Calculated properties

Within PET-OMat-S+D3(BJ) (machine-learned potential), AsSbS₃ (No. 12) is found to have a shear modulus (Hill average) of 11.73 GPa, a Young's modulus (Hill average) of 30.37 GPa, a highest zone-centre vibration of the computed cell of 348.6 cm⁻¹ and a Poisson's ratio (Hill average) of 0.294.

the (100) InAu₃ surface (No. 59) (slab thickness = 7.2 Å) was studied in PBE, where its surface energy equals 0.61 J/m².

Within PBEsol, substitutional Mg on the Zn site in ZnCu (No. 166) (site fraction 1/16) is found to have a density of states within about 0.4 eV of the Fermi level of 0.275 states/eV per atom.

The (100) surface of YbBiSb (Amm2) (11.4 Å film) was studied in r²SCAN, where its work function equals 3.87 eV.

Within SCAN, substitutional Ga on the Al site in Al₂Zn (No. 164) (-3% (0001) biaxial strain ({111} of the parent cubic lattice), 25% Ga-doped) is found to have a density of states within about 0.4 eV of the Fermi level of 0.323 states/eV per atom.

Within PBE, substitutional Bi on the Te site in a sheet of ordered AlTe₀.₅Se₀.₅ (site fraction 1/9) is found to have a lattice constant a of 3.927 Å, a height between the outermost atoms of 5.536 Å, a mean distance from the doped site to its 3 nearest neighbours of 2.773 Å and a change in area per atom of -1.250 %.

Within LDA, the (10-10) surface of hexagonal NiSe (P63/mmc) (12.5 Å film) is found to have a density of states within about 0.2 eV of the Fermi level of 0.637 states/eV per atom.

When As2S3 (amorphous) is measured, the optical gap is 2.32 eV (300 K, liquid quenched). As₂S₃ (No. 12) was studied in r2SCAN+rVV10, where its theoretical widest gap near the Fermi level equals 0.964 eV and its theoretical gap between filled and empty levels equals 0.964 eV.